First-principles data

formula	symmetry	system	functional	remark	result
hexagonal palladium silicide	P-62m	V_Pd–He complex, energetically preferred site on the palladium sublattice, helium adjacent to 5 Si and 12 Pd	RPBE on rescaled r²SCAN geometries	not checked against measurements	binding energy of interstitial He to the vacancy (positive if they attract, without zero-point energy) 1.29 eV; binding energy of interstitial He to the vacancy (positive if they attract, with zero-point energy from r2SCAN) 1.29 eV
TiSi	Pnma	He trapped at a vacancy of Si, He next to 3 Ti	r2SCAN	not checked against measurements	binding energy of interstitial He to the vacancy (positive if they attract, without zero-point energy) 2.91 eV; binding energy of interstitial He to the vacancy (positive if they attract, with zero-point energy) 2.92 eV
hexagonal tantalum nitride	P-62m	V_Ta–He complex, energetically preferred site on the tantalum sublattice, helium adjacent to 6 N and 2 Ta	r2SCAN	not checked against measurements	binding energy of interstitial He to the vacancy (positive if they attract, without zero-point energy) 4.03 eV; binding energy of interstitial He to the vacancy (positive if they attract, with zero-point energy) 4.02 eV